Calculated properties

According to PBE, Ir₂CoAl₃ [No. 12] (uniaxial strain ∥ [010]: +2.4%) (remark: doubtful) has a density of electronic states g(E) within roughly 0.4 eV on either side of the Fermi level of 0.332 states/eV per atom and a spin polarization near E_F of 19.13 %. At the WC level, ScCr₂ [No. 194] shows a density of electronic states g(E) within roughly 0.4 eV on either side of the Fermi level of 1.363 states/eV per atom.